Relaxed structures from a DFT study of these cases:
- a Si dangling bond (backed by three N) with added H near the interface of Si3N4 on the polar faces of Al0.25Ga0.75N
- a Si dangling bond (backed by three N) near the interface of Si3N4 on the polar faces of Al0.25Ga0.75N

They can include metastable forms and reference structures, such as a clean host or a free molecule. Learned potentials proposed many of the starting structures, and made any amorphous part.

A periodic cell (Al20Ga55H21N146Si50), relaxed in r2SCAN:
292
Lattice="11.4786 0 0 -0.4415 11.4701 0 -0.3003 -0.2072 23.7841" pbc="T T T"
N 10.2 1.193 0.475
N 0.055 6.621 0.549
N 9.179 4.391 0.69
N 7.001 1.959 0.765
N 3.828 2.71 0.831
N 0.755 3.516 0.841
N 6.105 5.011 0.769
N 2.124 8.89 0.833
N 10.564 9.67 0.792
N 4.291 11.076 0.769
N 1.633 0.407 0.937
N 3.107 5.798 0.935
N 8.312 7.359 0.903
N 5.244 8.033 0.893
N 7.478 10.395 0.965
Ga 8.744 2.487 1.254
Ga 10.152 7.839 1.326
Al 9.253 10.964 1.302
Ga 6.534 0.257 1.403
Ga 3.354 0.894 1.436
Al 0.41 1.674 1.354
Ga 5.691 3.17 1.385
Ga 10.959 4.86 1.406
Al 4.771 6.255 1.441
Ga 1.804 7.041 1.379
Al 0.848 10.182 1.418
Ga 2.584 4.093 1.459
Ga 7.842 5.556 1.453
Ga 6.985 8.614 1.531
Ga 3.902 9.324 1.484
N 9.232 10.927 3.213
N 6.534 0.193 3.35
N 0.364 1.748 3.267
N 8.794 2.506 3.251
N 5.67 3.309 3.344
N 10.97 4.839 3.313
N 10.108 7.837 3.277
N 0.866 10.069 3.32
N 3.494 0.948 3.379
N 2.582 4.051 3.403
N 7.833 5.539 3.368
N 4.831 6.32 3.362
N 1.744 7.106 3.369
N 6.954 8.603 3.435
N 3.903 9.312 3.408
Ga 1.69 0.44 3.923
Ga 10.104 1.232 3.938
Ga 7 2.001 3.927
Al 3.05 5.822 3.926
Ga 10.552 9.642 3.927
Ga 3.909 2.747 3.985
Ga 0.812 3.511 3.968
Ga 9.209 4.278 3.954
Al 6.093 5.046 3.968
Ga -0.025 6.603 3.99
Ga 8.338 7.336 3.974
Al 5.221 8.069 4.006
Al 2.145 8.849 3.994
Ga 7.46 10.424 3.96
Ga 4.349 11.136 4.026
N 3.007 5.839 5.847
N 1.701 0.455 5.889
N 10.105 1.22 5.886
N 6.994 1.951 5.893
N 3.903 2.746 5.924
N 0.783 3.539 5.918
N 9.261 4.294 5.898
N 6.113 5.037 5.851
N -0.022 6.555 5.936
N 8.344 7.356 5.905
N 5.199 8.125 5.883
N 2.172 8.848 5.891
N 10.543 9.647 5.873
N 7.429 10.451 5.908
N 4.377 11.125 5.975
Al 6.554 0.208 6.528
Ga 8.769 2.492 6.51
Ga 5.676 3.254 6.533
Ga 2.578 4.047 6.526
Al 10.992 4.797 6.522
Ga 7.88 5.552 6.495
Ga 4.783 6.315 6.517
Al 1.731 7.092 6.493
Ga 10.122 7.869 6.531
Ga 6.983 8.639 6.501
Al 3.901 9.361 6.521
Ga 9.218 10.911 6.54
Ga 3.462 0.96 6.563
Ga 0.392 1.733 6.56
Ga 0.84 10.14 6.55
N 6.545 0.215 8.429
N 8.768 2.499 8.447
N 11.004 4.788 8.413
N 7.836 5.55 8.426
N 1.74 7.095 8.379
N 6.954 8.625 8.44
N 3.93 9.328 8.407
N 3.43 1.001 8.522
N 0.427 1.698 8.526
N 5.639 3.284 8.486
N 2.622 4.005 8.484
N 4.837 6.314 8.472
N 10.119 7.909 8.468
N 0.857 10.188 8.518
N 9.221 10.912 8.487
Ga 9.212 4.309 9.026
Ga -0.024 6.599 9.027
Ga 8.325 7.358 9.009
Al 5.23 8.09 9.029
Ga 10.097 1.233 9.11
Ga 6.99 2 9.09
Al 3.908 2.756 9.108
Ga 0.853 3.514 9.137
Al 6.116 5.032 9.051
Ga 3.032 5.813 9.097
Ga 2.164 8.856 9.119
Ga 7.436 10.408 9.083
Ga 4.316 11.132 9.065
Al 1.726 0.45 9.171
Ga 10.57 9.693 9.191
N 9.211 4.313 10.944
N 6.137 5.005 10.942
N 0.004 6.64 10.945
N 8.357 7.383 10.911
N 5.217 8.09 10.911
N 3.913 2.767 11.005
N 2.979 5.842 11.042
N 7.436 10.416 11.04
N 4.268 11.051 11
N 1.693 0.451 11.09
N 10.079 1.295 11.05
N 7.05 1.992 11.055
N 0.831 3.493 11.133
N 2.191 8.808 11.085
N 10.569 9.757 11.204
Ga 10.982 4.868 11.53
Ga 6.469 0.18 11.577
Al 8.799 2.581 11.577
Ga 5.679 3.237 11.639
Ga 7.874 5.62 11.573
Ga 4.797 6.279 11.567
Ga 10.117 7.898 11.588
Ga 6.992 8.596 11.555
Al 3.941 9.271 11.616
Ga 3.479 0.969 11.715
Al 0.362 1.705 11.658
Al 1.686 7.072 11.689
Ga 2.615 4.06 11.795
Ga 9.137 11.026 11.758
Ga 0.955 10.117 11.881
H 0.245 1.506 13.235
H 3.68 1.126 13.289
N 6.088 0.061 13.401
N 8.964 2.945 13.38
N 6.995 8.275 13.429
N 10.814 5.202 13.454
N 8.094 5.766 13.477
N 5.017 6.124 13.462
N 10.018 7.813 13.47
N 1.416 7.156 13.563
N 4.077 8.705 13.562
N 5.574 3.164 13.735
N 2.954 4.295 13.67
N 9.022 0.005 13.796
N 1.589 9.833 13.833
H 0.001 4.534 13.875
Si 9.165 4.567 13.926
H 6.547 3.415 13.953
Si 8.418 7.414 13.978
H 4.278 9.638 13.962
Si -0.198 6.848 14.123
Si 5.511 7.63 14.06
Si 4.556 4.68 14.226
H 0.466 2.651 14.314
Si 2.411 8.345 14.335
H 9.305 10.966 14.352
Si 5.607 1.369 14.457
Si 6.944 11.207 14.461
Si 8.846 1.729 14.567
N 0.562 3.397 15.016
N 7.265 1.405 15.142
Si 2.179 3.918 15.137
Si 0.907 10.605 15.127
N 1.519 0.809 15.401
N 9.209 4.32 15.594
N 10.681 10.631 15.555
N 3.372 2.752 15.716
N 8.497 7.858 15.655
N 6.54 10.179 15.715
N 4.654 0.472 15.77
N 10.1 1.835 15.775
N 5.729 7.664 15.763
N -0.382 6.803 15.879
Si 10.621 3.458 16.03
N 4.702 4.859 15.962
N 2.859 8.048 16.027
Si -0.111 0.793 16.157
Si 3.024 1.189 16.152
H 9.043 5.114 16.198
N 1.953 5.268 16.273
Si 7.097 8.627 16.28
Si 9.784 7.603 16.748
Si 4.441 7.937 16.792
N 1.308 10.025 16.769
Si 5.282 10.858 16.764
H 6.418 2.073 16.908
Si 4.535 3.361 16.85
Si 0.491 5.759 17.012
Si 3.449 5.426 17.086
Si -0.345 10.184 17.175
N 4.273 9.578 17.432
N 11.061 4.213 17.474
Si 2.538 9.157 17.455
N 5.697 2.37 17.575
H 6.759 6.029 17.633
N 2.593 1.374 17.801
N 10.335 8.9 17.823
N -0.173 0.294 17.887
N 9.372 6.452 17.946
N 7.311 8.774 17.91
N 6.859 0.092 18.025
N 4.073 6.725 18.009
N 3.493 4.019 18.068
H 2.044 0.632 18.208
H 8.735 2.12 18.489
N 0.593 6.738 18.464
Si 7.865 6.011 18.587
Si 7.348 10.239 18.683
Si 2.644 2.759 18.797
Si 10.023 3.882 18.895
Si 5.94 1.258 18.978
N 9.617 2.191 18.994
N 8.318 4.416 19.124
Si 10.543 6.507 19.217
N 2.117 8.844 19.205
Si 10.316 0.657 19.292
N 8.932 10.644 19.444
Si 10.075 9.291 19.5
Si 4.285 6.276 19.727
N 4.922 -0.019 19.782
N 1.24 3.031 19.805
Si 1.605 7.259 19.802
N 10.88 4.976 19.943
N 3.725 2.356 20.043
N 5.42 4.891 20.04
N 2.548 5.842 20.135
N 7.499 6.69 20.147
N 6.51 9.771 20.124
N 6.374 2.467 20.214
N 9.883 7.764 20.207
N 2.101 0.325 20.348
Si 7.101 4.043 20.259
N 4.873 7.853 20.384
Si 1.682 10.069 20.427
Si 1.091 4.654 20.456
Si 6.554 8.035 20.479
N -0.056 9.87 20.474
Si 3.725 0.777 20.641
Si 4.885 3.362 20.621
Si 4.701 9.802 20.604
Si 1.098 1.607 20.895
N 10.965 0.925 21.012
H -0.406 10.702 20.967
Si 8.72 7.199 21.291
N 0.707 7.367 21.437
H 0.171 8.235 21.395
N 3.091 9.907 21.526
Si 7.127 10.211 21.698
N 7.694 8.5 21.9
N 7.366 4.286 22.026
N 8.364 0.269 22.073
N 0.773 4.821 22.182
N 5.472 10.231 22.236
N 4.03 0.955 22.324
N 4.523 3.643 22.288
N 9.569 5.998 22.257
Si 9.826 1.252 22.382
N 1.651 2.295 22.389
N 10.114 3.024 22.39
H 5.522 6.125 22.412
Si -0.132 6.234 22.518
H 7.618 0.766 22.589
Si 8.96 4.362 22.701
Si 5.79 4.726 22.797
Si 3.991 10.852 22.802
Si 3.406 2.428 22.891
Si 0.372 3.347 22.901
H 1.896 8.659 23.595
H 10.332 9.477 23.556
H 7.912 7.243 23.675
H 4.964 7.875 23.655
H 6.969 10.074 23.766
